Calculated properties

| Crystal | Space group | System | Method | Remark | B 1s initial-state CLS vs. B_Ga (q = 0) [eV] |
|---|---|---|---|---|---|
| zinc blende GaAs | #216 | (B_Ga + Cu_Ga) complex, charge 0, atom: B with 4 As at 2.13 to 2.18 Å, part of the defect | r2SCAN ΔSCF | such values missed their lab check, which had only other elements; the ground state's spin is unsure; one k-point can split like atoms by about 0.3 eV | -0.21 |